compound  symmetry  case  method  remark  result
4H-SiC  No. 186  Fe at an interstitial site, spin-polarized, total moment 3 μB at charge state +1 and 2 μB at charge state 0, not the lowest-energy structure but a metastable one at charge state 0  DFT (r2SCAN)  such values missed their lab check  photoluminescence linewidth at 0 K for recombination of a conduction-band electron with the defect in charge state +1 0.29 eV; FWHM at 0 K of the luminescence from hole capture by a centre of charge 0 0.39 eV
diamond cubic Si  Fd-3m  Te on Si's site, net spin 0 μB at charge +2 and 1 μB at charge +1  HISS  such values missed their lab check  photoluminescence linewidth at 0 K for recombination of a conduction-band electron with the defect in charge state +2 0.07 eV; FWHM at 0 K of the luminescence from hole capture by a centre of charge +1 0.08 eV
wurtzite GaN  -  defect pair of H at an interstitial site and a vacancy on the Ga sublattice, spin magnetic moments of 1 and 2 μB in charge states +1 and 0, respectively  hybrid DFT (HSE06)  the spin is unsure; may be a broken-symmetry spin state; such values missed their lab check  photoluminescence linewidth at 0 K for recombination of a conduction-band electron with the defect in charge state +1 0.31 eV
monoclinic HfO2  P21/c  interstitial Ru, net spin 2 μB at charge +2 and 1 μB at charge +1  DFT (r2SCAN)  the spin is unsure; the host also self-traps holes; such values missed their lab check  FWHM at 0 K of the luminescence from hole capture by a centre of charge +1 0.49 eV